Simulation summary

Task: estimate the PBEsol on HSE06 geometries result for an iridium-on-gallium substitution (Ir_Ga) in gallium(III) nitride (charge +1, spin 1/2, about Cs symmetry, nucleus: Ir with 4 N at 1.97 to 2.00 Å, part of the defect and with the most spin) (remark: transition-metal guests' couplings missed their lab check; much of the isotropic part may be the PAW potential's error; the PAW potential made test molecules' isotropic parts too large; the orbital term is left out, and may be large; the isotropic part lacks core polarization).
Answer: isotropic ¹⁹³Ir hyperfine coupling a -34.7 MHz

Task: estimate the DD-PBE0 on HSE06 geometries result for an iridium-on-zinc substitution (Ir_Zn) in zinc(II) oxide (charge +2, spin 1/2, about Cs symmetry, nucleus: Ir with 5 O at 1.92 to 2.07 Å, part of the defect and with the most spin) (remark: transition-metal guests' couplings missed their lab check; sensitive to the k-mesh; much of the isotropic part may be the PAW potential's error; the PAW potential made test molecules' isotropic parts too large; rough, as it's sensitive to the k-mesh; the orbital term is left out, and may be large; the isotropic part lacks core polarization).
Answer: isotropic ¹⁹³Ir hyperfine coupling a -44.4 MHz

Q: What does DD-PBE0 on HSE06 geometries give for iridium at an interstitial site (Ir_i) in 4H-carborundum (4H polytype, charge +2, spin 1/2, about Cs symmetry, nucleus: Ir with 6 C at 2.17 to 2.36 Å and 5 Si at 2.18 to 2.63 Å, part of the defect and with the most spin) (remark: transition-metal guests' couplings missed their lab check; this charge is never the stable one; sensitive to the k-mesh; much of the isotropic part may be the PAW potential's error; the PAW potential made test molecules' isotropic parts too large; the orbital term is left out, and may be large; the isotropic part lacks core polarization)?
A: The isotropic ¹⁹³Ir hyperfine coupling a is -37.4 MHz.

Q: What does PBEsol on HSE06 geometries give for Ir on Si's site in alpha-quartz SiO2 (space group P3221) (charge -1, spin 1, about C2 symmetry, nucleus: Ir with 4 O at 1.94 to 1.95 Å, part of the defect and with the most spin) (remark: transition-metal guests' couplings missed their lab check; much of the isotropic part may be the PAW potential's error; the PAW potential made test molecules' isotropic parts too large; the orbital term is left out, and may be large; the isotropic part lacks core polarization)?
A: The isotropic ¹⁹³Ir hyperfine coupling a is -42.0 MHz.